gas-phase dissociative ionization e⁻ + Ga(OEt) → Ga + OEt⁺ (rearranged) + 2 e⁻; CCSD(T)//ωB97X-D3(BJ) (remark: not checked against measurements); thermochemical threshold energy at 0 K: 10.45 eV
the gas-phase ion-pair formation e⁻ + MoO2EtCl → MoO2Cl⁻ + C2H5⁺ + e⁻; CCSD(T)//ωB97X-D3(BJ) (remark: not checked against measurements; some of this molecule's thresholds have a large triples correction; a ground state's spin is unsure); thermochemical threshold energy at 0 K: 8.57 eV
the gas-phase dissociative ionization e⁻ + AlCl3(OH2) → AlCl3 + H2O⁺ + 2 e⁻; CCSD(T)//ωB97X-D3(BJ) (remark: not checked against measurements); thermochemical threshold energy at 0 K: 13.65 eV
gas-phase dissociative electron attachment e⁻ + InH2(NMe3) → InH(NMe3)⁻ (as loosely held pieces) + H; CCSD(T)//ωB97X-D3(BJ) (remark: not checked against measurements); thermochemical threshold energy at 0 K: 1.77 eV
gas-phase dissociative ionization e⁻ + Ru(Me-amd)2(CO) → Ru(Me-amd)(CO)⁺ + Me-amd + 2 e⁻, Me-amd: N,N'-dimethylacetamidinato; B2GP-PLYP-D3(BJ)//ωB97X-D3(BJ) (remark: not checked against measurements); thermochemical threshold energy at 0 K: 10.41 eV
ion-pair production in the gas phase (e + RuI(CO)₄ → Ru(CO)₄⁺ + I⁻ + e); r2SCAN-D4//ωB97X-D3(BJ) (remark: not checked against measurements); thermochemical threshold energy at 0 K: 6.69 eV
the gas-phase dissociative ionization e⁻ + SiFCl2Br → SiFCl2 + Br⁺ + 2 e⁻; ωB97M-V//ωB97X-D3(BJ) (remark: not checked against measurements); thermochemical threshold energy at 0 K: 15.74 eV
the gas-phase dissociative electron attachment e⁻ + NHEt → CH2=NH + CH3⁻, parent molecule: ethylaminyl radical; B2GP-PLYP-D3(BJ)//ωB97X-D3(BJ) (remark: not checked against measurements); thermochemical threshold energy at 0 K: 0.88 eV
gas-phase ion-pair formation e⁻ + Nb(NtBu)Br → Nb(NtBu)⁺ + Br⁻ + e⁻; ωB97M-V//ωB97X-D3(BJ) (remark: not checked against measurements); thermochemical threshold energy at 0 K: 7.12 eV
gas-phase dissociative electron attachment e⁻ + In(CH2SiMe3)Cl2 → In(CH2SiMe3)Cl⁻ + Cl; r2SCAN-D4//ωB97X-D3(BJ) (remark: not checked against measurements); thermochemical threshold energy at 0 K: 1.69 eV
dissociative attachment of a free electron to InHF₂ (gas phase, products InHF⁻ and F); ωB97M-V//ωB97X-D3(BJ) (remark: not checked against measurements); thermochemical threshold energy at 0 K: 2.79 eV
gas-phase dissociative electron attachment e⁻ + c-C5H10 → C5H9⁻ (SMILES [CH]1CCCC1) + H, parent molecule: cyclopentane; CCSD(T)//ωB97X-D3(BJ) (remark: not checked against measurements); thermochemical threshold energy at 0 K: 4.20 eV
ion-pair production in the gas phase (e + InFI₂ → InI₂⁺ + F⁻ + e); CCSD(T)//ωB97X-D3(BJ) (remark: not checked against measurements); thermochemical threshold energy at 0 K: 8.53 eV
gas-phase electron-impact dissociative ionization e + GaF₂(OH) → GaF₂⁺ + OH + 2e; B2GP-PLYP-D3(BJ)//ωB97X-D3(BJ) (remark: not checked against measurements); thermochemical threshold energy at 0 K: 13.48 eV
gas-phase dissociative ionization e⁻ + B(OMe)2 → B(OMe) + OCH3⁺ (rearranged) + 2 e⁻; r2SCAN-D4//ωB97X-D3(BJ) (remark: not checked against measurements); thermochemical threshold energy at 0 K: 11.21 eV
the gas-phase ion-pair formation e⁻ + RuH2(CO)3 → RuH2(CO)2⁻ + CO⁺ + e⁻; r2SCAN-D4//ωB97X-D3(BJ) (remark: not checked against measurements); thermochemical threshold energy at 0 K: 14.03 eV
gas-phase dissociative ionization e⁻ + tmeda → (CH3)2NCHCH2N(CH3)2⁺ + H + 2 e⁻, parent molecule: tetramethylethylenediamine; r2SCAN-D4//ωB97X-D3(BJ); thermochemical threshold energy at 0 K: 8.81 eV
process e⁻ + GeCl₃(O₂CH) → GeCl₃⁻ + O₂CH (DEA, gas phase); PBE0-D3(BJ)//ωB97X-D3(BJ) (remark: not checked against measurements); thermochemical threshold energy at 0 K: -0.17 eV
reaction CF₃CF=CHF(g) + e⁻ → CHFCFCF₂(g) + F⁻(g), parent molecule: (Z)-1,2,3,3,3-pentafluoropropene; CCSD(T)//ωB97X-D3(BJ) (remark: not checked against measurements); thermochemical threshold energy at 0 K: 1.76 eV
ion-pair production in the gas phase (e + FeCl₂(CO) → FeCl(CO)⁺ + Cl⁻ + e); PBE0-D3(BJ)//ωB97X-D3(BJ) (remark: not checked against measurements); thermochemical threshold energy at 0 K: 8.21 eV
gas-phase dipolar dissociation e⁻ + Fe(O₂CH) → Fe⁺ + O₂CH⁻ + e⁻; CCSD(T)//ωB97X-D3(BJ) (remark: not checked against measurements; a ground state's spin is unsure); thermochemical threshold energy at 0 K: 8.24 eV
dissociative ionization of gas-phase PbOF by electron impact to give PbF⁺ + O + 2e⁻; r2SCAN-D4//ωB97X-D3(BJ) (remark: not checked against measurements); thermochemical threshold energy at 0 K: 10.49 eV
F⁺ fragment ion production via e⁻ + PbF₂ → PbF + F⁺ + 2e⁻ in the gas phase; B2GP-PLYP-D3(BJ)//ωB97X-D3(BJ) (remark: not checked against measurements); thermochemical threshold energy at 0 K: 21.79 eV
gas-phase ion-pair formation e⁻ + SiMeCl2 → SiMeCl⁺ + Cl⁻ + e⁻; PBE0-D3(BJ)//ωB97X-D3(BJ) (remark: not checked against measurements); thermochemical threshold energy at 0 K: 8.41 eV